First-principles data

Calculations on the recoil ejection of F from the surface of initially bare amorphous InGaZnO4 surface modified by 1.7 added HF per nm² (kick along the outward normal to the F atom, which has 1 F-Ga bond to the surface and lies 0.36 Å below the highest atom, 1.16 nm² cell at 0 K) with r2SCAN meta-GGA (remark: a learned potential made the glass; on a coarse k-mesh that may miss the band edges) yield a calculated Eg (slab, before recoil) of 1.99 eV. Calculations on OH adsorbed on Rh(211) already carrying 5.6 Cl adatoms per square nanometre (1.07 nm² cell) with optB88-vdW//rev-vdW-DF2 (remark: the same calculation in rev-vdW-DF2 missed its lab check on clean surfaces) yield a formation energy referenced to gas-phase H2O and H2 of 0.05 eV and a change in adsorption energy relative to the clean surface (positive = weaker binding) of 0.67 eV. Calculations on a tin–carbon defect pair (Sn_In–C_O) in cubic In2O3 (charge 0, spin 1/2, on the In site with 6 O at a mean 2.18 Å, about C1 symmetry, nucleus: Sn with 5 O at 2.09 to 2.16 Å and 1 C at 2.12 Å, part of the defect, 2.12 Å from the atom with the most spin) with PBEsol on HSE06 geometries yield a spin-up minus spin-down electron count in the atom's Voronoi cell of 0.000 electrons. Calculations on the etch step (*Si)2SnF2 → the surface without it + SnF2(g) (SnF2 leaving; once the site has reacted with 1 F2; Sn in place of the reacting Si atom) on Si(100)-(2×1), with one F on each dimer atom (1.18 nm² cell) with rev-vdW-DF2//r2SCAN+rVV10 (remark: not checked against measurements; the product is barely a minimum) yield a ΔE to the adsorbed products, before desorption of 0.78 eV. With LDA on r2SCAN+rVV10 geometries, we obtain for the Pt(111)/w-Al0.67Sc0.33N(0001)/Pt(111) capacitor in short circuit (8 cation planes thick, ordered alloy with zigzag chains of the rarer cation, fcc Pt strained to fit the film, abrupt single-domain model, with Al in place of the metal of the electrode's first plane at its top interface, at the top electrode) (remark: the same calculation in r2SCAN+rVV10 missed its lab check; an electrode reconstructed; includes any change in the interface's bonding) a change in electron Schottky barrier height on polarization reversal (P away from minus toward the electrode) of 0.72 eV. Calculations on lone Sc atom on a substrate-free pristine InSe single layer (at the transition state for passing through) with r2SCAN+rVV10 yield a distance from the sheet's mid-plane of 2.66 Å, a Bader charge of Sc of 1.44 e, a Sc magnetic moment (Hirshfeld) of 0.50 Bohr magnetons, a total magnetization of 1 Bohr magnetons, a r_min(Sc–Se) of 2.54 Å and a r_min(Sc–In) of 2.71 Å. With r2SCAN meta-GGA, we obtain for an O atom (bonded to 2 In and 1 Ga; 3.68 Å from the defect) at interstitial H (charge +1; as a hydroxyl; nearest metals In at 2.4 Å, In at 2.4 Å, In at 2.8 Å, In at 2.9 Å and In at 2.9 Å) in amorphous In-Ga oxide (In:Ga = 3:1) (remark: not checked against measurements; a learned potential made the glass; without the cell's charged background, about 0.2 eV higher per unit of positive charge; with the core hole its sign may differ) an initial-state O 1s core-level binding energy shift relative to the O average in the defect-free film of 0.24 eV and an initial-state ΔBE(O 1s) vs. the same atom without the defect of 0.24 eV. Calculations on an S atom (bonded to O and Al of the surface) of adsorbed atomic S on clean (0001)-oriented α-Al2O3 surface (coverage 0.73 per nm²) with r2SCAN ΔSCF on r2SCAN+rVV10 geometries (remark: not checked against measurements) yield a S 2p3/2 CLS in the initial-state approximation, relative to S bonded to 2 H in an isolated H2S molecule of -0.24 eV. Calculations on the reaction Ga(OCH3)* + F* + CH3OH(g) → Ga(OCH3)2* + HF(g) at a top Ga atom (originally bonded to 6 F) on six-coordinated surface site of GaF3(01-12) (2.01 nm² cell) with RPBE//r2SCAN+rVV10 (remark: not checked against measurements; a state may be metastable) yield an energy of reaction for ligand uptake of 0.37 eV. With r2SCAN meta-GGA, we obtain for a Si dangling bond (backed by two Si and one O) with added H near the interface of Al-doped HfO2/SiO2 on Si(001) (0.6 Å into the Si from interface 1, the upper (001) face of Si against SiO2) (remark: one site in one model; a lower structure may be missing; the same calculation in HSE06 missed its lab check) an energy released on trapping interstitial hydrogen from 6.5 Å inside the silicon (positive if bound, Fermi energy at the silicon valence band top) of 2.26 eV, a binding energy Eb vs. H_i located 6.5 Å into the Si (EF at mid-gap of Si, positive = bound) of 2.72 eV and an energy released on capture of an interstitial H atom from 6.5 Å inside the Si (EC − EF = 0 in Si) of 2.69 eV. With HSE06 hybrid DFT, we obtain for a substitutional palladium impurity at the titanium site (Pd_Ti) in antiferrodistortive SrTiO3 (net spin 1 μB at charge -1 and 2 μB at charge -2) (remark: depends on the cell's size; may include a distortion of the host itself; such values missed their lab check) a Franck–Condon shift dFC in charge state -1, from the geometry of charge state -2 of 1.17 eV, a Huang–Rhys factor on the q = -1 potential energy surface, starting from the q = -2 structure of 26, an energy of the effective phonon mode at charge -1, 1D configuration coordinate for the -1/-2 transition of 38 meV, a Franck–Condon shift dFC in charge state -2, from the geometry of charge state -1 of 1.23 eV, a Huang–Rhys factor on the q = -2 potential energy surface, starting from the q = -1 structure of 27 and an energy of the effective phonon mode at charge -2, 1D configuration coordinate for the -1/-2 transition of 39 meV. Calculations on an In atom (bonded to 4 O at 2.08 to 2.14 Å and 1 Cl at 2.57 Å; bonded to the added Cl; 0.6 Å into the amorphous InGaZnO4 from the interface) at an O vacancy with added Cl (charge +1; 1.5 Å into the amorphous InGaZnO4 from the interface) in a stack of amorphous SiO2 on amorphous InGaZnO4 with PBEsol ΔSCF on HSE06 geometries (remark: atoms' shifts narrowly missed their lab check; one small model of the interface; a final state kept from drawing electrons into an empty level) yield an In 3d core-electron binding energy shift (ΔCEBE), zeroed at the interior average of the amorphous InGaZnO4 film without the defect of 1.60 eV, an In 3d core-level shift in the initial-state approximation, relative to the average for atoms inside the amorphous InGaZnO4 in the absence of the defect of 1.56 eV and a final-state contribution to the In 3d core-level shift relative to the mean line inside defect-free amorphous InGaZnO4 of 0.04 eV. With r2SCAN meta-GGA, we obtain for an O-vacancy defect near the Hf0.5Zr0.5O2(100) (orthorhombic)/Al2O3 (amorphous) interface (0.8 Å into the orthorhombic Hf0.5Zr0.5O2 from interface 1, total charge +1, reaction: H in the O vacancy → the vacancy + H on a nearby anion) (remark: one path at one site in one model; the products have a lower arrangement; not checked against measurements) a reaction energy of 3.32 eV. Calculations on interstitial silver (Ag_i) in zincblende GaP (F-43m) with r2SCAN with HSE06 band edges (remark: a lower state may be missing; less sure for a partly filled d or f shell) yield a transition level ε(+/−) measured from the VBM of 1.82 eV and a transition level ε(+/−) measured down from the CBM of 0.44 eV. Calculations on TaSi2 (P6222) (C40 structure, in shear on (11-20) along [0001], other stresses relaxed) with r2SCAN meta-GGA (remark: this method missed its lab check) yield an ideal shear strength (first maximum of the true stress) of 23.4 GPa and a ratio of ideal shear strength to shear modulus of 0.155. Calculations on the band of the N-H stretch of hydrogen-bonded NH2 bonded to Hf and Si (the lower in wavenumber of 2 such; one mode per cell) at the reacting site before the step N-H* + N-Hf(NH2)3* → (N)2Hf(NH2)2* + NH3 (earlier: HfCl4 binds at N-H and loses Cl as HCl, then NH3 replaces the grafted group's Cl with NH2, releasing HCl (three times)) on (0001) face of beta-Si3N4 carrying 6.0 NH2 sites and 6.0 NH sites per nm² (1.5 nm² cell) with rev-vdW-DF2 (remark: not checked against measurements) yield an IIR per cell (E ⊥ surface) of 20 km/mol.